DFT results

PtSn2Hf2S10 (No. 156)
functional: DFT-LDA
E_form: -0.99 eV atom⁻¹

LiBiO3 (R-3c)
functional: WC
E_form: -1.23 eV atom⁻¹

MnVBa3O8 (No. 160)
functional: GGA-PBEsol
E_form: -2.66 eV atom⁻¹

Tl4Au6S5 (P31m)
functional: GGA-PBE
remark: doubtful: it includes the strain energy of another functional's geometry
E_form: -0.21 eV atom⁻¹

Sr2KAsCl2 (No. 187)
functional: revPBE
E_form: -1.82 eV atom⁻¹

SiSn (P63mc)
functional: PW91
E_form: 0.17 eV atom⁻¹

half-Heusler NiMnSb (F-43m)
functional: r²SCAN
E_form: -0.39 eV atom⁻¹

AlNbO4 (P-4m2)
functional: GGA-PBEsol
E_form: -2.71 eV atom⁻¹

CsCl-type RuNb
functional: MACE-MPA-0 (machine-learned potential)
E_form: -0.16 eV atom⁻¹

Hg5Se4Te (I-4m2)
functional: GGA-PBEsol
E_form: -0.18 eV atom⁻¹

Ru4GeSn (No. 187)
functional: GGA-PBEsol
E_form: 0.19 eV atom⁻¹

Ga2InBiO6 (No. 148), R-3 order with 0% unlike pairs
functional: GGA-PBE
E_form: -1.56 eV atom⁻¹

In4B3P7 (R3m)
functional: PET-MAD-S 1.6 (machine-learned potential)
E_form: 0.02 eV atom⁻¹

ReMoS4 (No. 187)
functional: DFT-LDA
remark: doubtful: it includes the strain energy of another functional's geometry
E_form: -0.84 eV atom⁻¹

Ba2FeNbO6 (P4/mmm)
functional: DFT-LDA
remark: doubtful: it includes the strain energy of another functional's geometry
E_form: -2.84 eV atom⁻¹

GaAlSb2 (P3m1)
functional: r²SCAN
E_form: -0.23 eV atom⁻¹

PbSn2La (No. 123)
functional: PET-OMat-S (machine-learned potential)
E_form: -0.53 eV atom⁻¹

TaNb5P6 (P-6)
functional: r²SCAN
E_form: -0.56 eV atom⁻¹

PbCaTiSnO6 (I-4)
functional: revPBE
remark: doubtful: it includes the strain energy of another functional's geometry
E_form: -2.09 eV atom⁻¹

RuCo2PdSi8 (P4/mmm)
functional: SevenNet-l3i5 (machine-learned potential)
remark: doubtful: it relaxed to a cell whose proportions differ from the given one's by over 8%
E_form: -0.43 eV atom⁻¹

MnBr2 (C2/m)
functional: PET-OMat-S (machine-learned potential)
remark: doubtful: it includes the strain energy of another functional's geometry
E_form: -0.95 eV atom⁻¹
experimental value: MnBr2 (P-3m1): formation enthalpy = -92 kcal/mol (298 K, from Mn(s) and liquid Br2, evaluated from literature data)

SnCu2Au (No. 216)
functional: GGA-PBE
E_form: 0.06 eV atom⁻¹

NbTiCN (No. 160)
functional: PET-OMat-S (machine-learned potential)
E_form: -1.07 eV atom⁻¹

cubic lead hafnate, started as Pm-3m
functional: r²SCAN
remark: doubtful: it includes the strain energy of another functional's geometry
E_form: -2.71 eV atom⁻¹

Mg3ZrHf2O9 (P4/mmm)
functional: SevenNet-0 (machine-learned potential)
E_form: -2.58 eV atom⁻¹

BaSrTi2O6 (P4mm)
functional: GGA-PBEsol
E_form: -3.25 eV atom⁻¹

Hg2SSe (No. 156)
functional: PET-OMat-S+D3(BJ) (machine-learned potential)
E_form: -0.17 eV atom⁻¹

Re2SSe3 (No. 164)
functional: PBE+D3(BJ)
E_form: -0.18 eV atom⁻¹

Co3LaSi2 (No. 191)
functional: WC
E_form: -0.63 eV atom⁻¹

Co6WTa (No. 187)
functional: PET-OMat-S (machine-learned potential)
E_form: -0.18 eV atom⁻¹

cubic double perovskite BiBa2SbO6
functional: MACE-MPA-0+D3(BJ) (machine-learned potential)
E_form: -2.29 eV atom⁻¹

TaNb3P4 (P1), P1 order with 50% unlike pairs
functional: MACE-MPA-0 (machine-learned potential)
E_form: -0.95 eV atom⁻¹